DFT results

ordered Mg0.2Zn0.8Cl2 [R-3m, #166] by G0W0 with spin-orbit coupling => calculated band-gap energy 6.9 eV
melilite-type Pb2ZnSi2O7 by DFT-HSE06 => calculated band-gap energy 4.0 eV